unmodified GaN (10-10) surface, ordered monolayer of the phosphonic acid C10H6F17O3P (R-PO(OH)2 → RPO3H* + H*, R = 1H,1H,2H,2H-perfluorodecyl, H* on a surface anion); rev-vdW-DF2 (remark: not checked against measurements; a small difference, which magnifies errors; at one density or more, protons moved, so the layer isn't quite the equation's product); differential reaction energy per molecule from 2.03 to 2.43 molecules/nm² (negative = favorable) -5.1 eV; differential reaction energy per molecule from 2.43 to 3.04 molecules/nm² (negative = favorable) -6.4 eV
bare monoclinic HfO2(-111) substrate, ordered monolayer of the phosphonic acid C7H9O3P (R-PO(OH)2 → RPO3H* + H*, R = benzyl, H* on a surface anion); r2SCAN+rVV10 on rev-vdW-DF2 geometries (remark: not checked against measurements; a small difference, which magnifies errors; at one density or more, a proton has passed between the heads, so the equation gives their average form; at one density or more, protons moved, so the layer isn't quite the equation's product); differential reaction energy per molecule from 2.29 to 4.58 molecules/nm² (negative = favorable) -1.9 eV
unmodified RuO2 (110) surface, ordered monolayer of the sulfonic acid C8H18O3S (R-SO3H → RSO3* + H*, R = octyl, H* on a surface anion); optB88-vdW on rev-vdW-DF2 geometries (remark: not checked against measurements; r2SCAN+rVV10's magnetism here may be an artefact; a small difference, which magnifies errors; at one density or more, not every molecule is bonded to the surface; at one density or more, protons moved, so the layer isn't quite the equation's product; at one density or more, without spin, though the layer may be magnetic); differential reaction energy per molecule from 3.40 to 5.10 molecules/nm² (negative = favorable) -1.8 eV
rutile TiO2, clean (110) surface, ordered monolayer of the sulfonic acid C12H26O3S (R-SO3H → RSO3* + H*, R = dodecyl, H* on a surface anion); r2SCAN+rVV10 on rev-vdW-DF2 geometries (remark: not checked against measurements; sensitive to the slab's thickness; a small difference, which magnifies errors); differential reaction energy per molecule from 2.61 to 3.49 molecules/nm² (negative = favorable) -2.5 eV
unmodified copper (110), ordered monolayer of the carboxylic acid C5H10O2 (R-COOH → RCOO* + ½ H2, R = butyl); optB88-vdW on rev-vdW-DF2 geometries (remark: not checked against measurements; a thicker slab binds a little more weakly; a small difference, which magnifies errors); differential reaction energy per molecule from 3.72 to 4.46 molecules/nm² (negative = favorable) -1.9 eV; differential reaction energy per molecule from 4.46 to 5.58 molecules/nm² (negative = favorable) -1.4 eV
bare CoSi2(111), ending in a Si-Co-Si trilayer, ordered monolayer of the phosphonic acid C12H27O3P (R-PO(OH)2 → RPO3H* + ½ H2, R = dodecyl); r2SCAN+rVV10 on rev-vdW-DF2 geometries (remark: not checked against measurements; a small difference, which magnifies errors; at one density or more, a proton has passed between the heads, so the equation gives their average form; at one density or more, includes a rearrangement of the surface); differential reaction energy per molecule from 3.28 to 4.10 molecules/nm² (negative = favorable) -4.6 eV
unmodified TiC (100) surface, ordered monolayer of the carboxylic acid C9H18O2 (R-COOH → RCOO* + ½ H2, R = octyl); r2SCAN+rVV10 on rev-vdW-DF2 geometries (remark: not checked against measurements; a small difference, which magnifies errors); differential reaction energy per molecule from 3.57 to 4.29 molecules/nm² (negative = favorable) -1.7 eV; differential reaction energy per molecule from 4.29 to 5.36 molecules/nm² (negative = favorable) -1.3 eV
β-Ga2O3, clean (010) surface, ordered monolayer of the amine C10H6F17N (R-NH2 → RNH2*, R = 1H,1H,2H,2H-perfluorodecyl); optB88-vdW on rev-vdW-DF2 geometries (remark: not checked against measurements; the uncoated surface has a lower, rebuilt form; a small difference, which magnifies errors); differential reaction energy per molecule from 1.46 to 2.91 molecules/nm² (negative = favorable) -2.6 eV
bare Ir(111), ordered monolayer of the thiol C11H22S (R-SH → RS* + ½ H2, R = undec-10-enyl); optB88-vdW on rev-vdW-DF2 geometries (remark: not checked against measurements; a thicker slab probably binds a little more strongly; a small difference, which magnifies errors); differential reaction energy per molecule from 3.93 to 4.49 molecules/nm² (negative = favorable) -2.5 eV; differential reaction energy per molecule from 4.49 to 5.24 molecules/nm² (negative = favorable) -1.4 eV
bare wurtzite ZnO(10-10), ordered monolayer of the phosphonic acid C12H27O3P (R-PO(OH)2 → RPO3H* + H*, R = dodecyl, H* on a surface anion); optB88-vdW on rev-vdW-DF2 geometries (remark: not checked against measurements; a small difference, which magnifies errors; at one density or more, a proton has passed between the heads, so the equation gives their average form); differential reaction energy per molecule from 2.98 to 3.98 molecules/nm² (negative = favorable) -3.6 eV
unmodified RuAl (110) surface, ordered monolayer of the thiol C2H6S (R-SH → RS* + ½ H2, R = ethyl); rev-vdW-DF2 (remark: not checked against measurements; r2SCAN+rVV10's magnetism here may be an artefact; a small difference, which magnifies errors); differential reaction energy per molecule from 3.19 to 3.99 molecules/nm² (negative = favorable) -2.6 eV; differential reaction energy per molecule from 3.99 to 5.32 molecules/nm² (negative = favorable) -1.7 eV
β-Mo2N, clean (001) surface, ordered monolayer of the carboxylic acid C19H38O2 (R-COOH → RCOO* + ½ H2, R = octadecyl); rev-vdW-DF2 (remark: not checked against measurements; r2SCAN+rVV10's magnetism here may be an artefact; the uncoated surface has a lower, rebuilt form; a small difference, which magnifies errors); differential reaction energy per molecule from 3.69 to 5.54 molecules/nm² (negative = favorable) -3.9 eV
bare rutile SnO2(110), ordered monolayer of the carboxylic acid C12H24O2 (R-COOH → RCOO* + H*, R = undecyl, H* on a surface anion); r2SCAN+rVV10 on rev-vdW-DF2 geometries (remark: not checked against measurements; sensitive to the slab's thickness; a small difference, which magnifies errors; at one density or more, not every molecule is bonded to the surface; at one density or more, protons moved, so the layer isn't quite the equation's product); differential reaction energy per molecule from 3.11 to 4.66 molecules/nm² (negative = favorable) -1.8 eV
unmodified nickel (111), ordered monolayer of the phosphonic acid C18H39O3P (R-PO(OH)2 → RPO3H* + ½ H2, R = octadecyl); BEEF-vdW on rev-vdW-DF2 geometries (remark: not checked against measurements; a small difference, which magnifies errors); differential reaction energy per molecule from 3.21 to 3.85 molecules/nm² (negative = favorable) -1.8 eV; differential reaction energy per molecule from 3.85 to 4.81 molecules/nm² (negative = favorable) -2.1 eV
clean α-Al2O3(0001) surface, ordered monolayer of the carboxylic acid C5H10O2 (R-COOH → RCOO* + H*, R = butyl, H* on a surface anion); optB88-vdW on rev-vdW-DF2 geometries (remark: not checked against measurements; a small difference, which magnifies errors); differential reaction energy per molecule from 2.56 to 3.41 molecules/nm² (negative = favorable) -2.7 eV; differential reaction energy per molecule from 3.41 to 5.11 molecules/nm² (negative = favorable) -2.4 eV
rutile GeO2, clean (110) surface, ordered monolayer of the amine C4H11N (R-NH2 → RNH2*, R = butyl); BEEF-vdW on rev-vdW-DF2 geometries (remark: not checked against measurements; sensitive to the slab's thickness; a small difference, which magnifies errors); differential reaction energy per molecule from 2.80 to 3.74 molecules/nm² (negative = favorable) -0.5 eV